Calculated properties

Formula  Space group  Theory  Result
PtCu$_{5}$Au$_{6}$ intermetallic  Immm, No. 71  DFT-r2SCAN  resistivity × MFP, worst axis 10.9 ×10⁻¹⁶ Ω m²
scandium copper germanide Sc$_{2}$CuGe$_{2}$  P4/mbm, No. 127  DFT-r2SCAN  resistivity × MFP, worst axis 17.7 ×10⁻¹⁶ Ω m²
lanthanum nickel palladium carbide La$_{2}$NiPdC  P4/mmm, No. 123  DFT-r2SCAN  resistivity × MFP, worst axis 26.2 ×10⁻¹⁶ Ω m²
yttrium magnesium germanide Y$_{2}$MgGe$_{2}$  P4/mbm, No. 127  DFT-r2SCAN  resistivity × MFP, worst axis 48.0 ×10⁻¹⁶ Ω m²
HfPdAu  I4mm  DFT-r2SCAN  resistivity × MFP, worst axis 18.8 ×10⁻¹⁶ Ω m²
BaMgPd intermetallic  P4/nmm, No. 129  DFT-r2SCAN  resistivity × MFP, worst axis 50.6 ×10⁻¹⁶ Ω m²
yttrium palladium sulfide Y$_{7}$PdS$_{5}$  Cmcm, No. 63  DFT-r2SCAN  resistivity × MFP, worst axis 57.3 ×10⁻¹⁶ Ω m²
Fe$_{3}$Pt$_{5}$ intermetallic  C2/c, No. 15  DFT-r2SCAN  resistivity × MFP, worst axis 23.9 ×10⁻¹⁶ Ω m²; spin polarization of the current 67 %
calcium ferrate(IV)  Pnma, No. 62  r²SCAN+U  resistivity × MFP, worst axis 36.6 ×10⁻¹⁶ Ω m²; spin polarization of the current 100 %
BaSrCu$_{10}$ intermetallic  Pmmm, No. 47  DFT-r2SCAN  resistivity × MFP, worst axis 21.5 ×10⁻¹⁶ Ω m²
LaIrZn2  Cmcm  DFT-r2SCAN  resistivity × MFP, worst axis 37.3 ×10⁻¹⁶ Ω m²
Pd$_{3}$Pt$_{2}$In$_{4}$ intermetallic  C2/m, No. 12  DFT-r2SCAN  resistivity × MFP, worst axis 16.9 ×10⁻¹⁶ Ω m²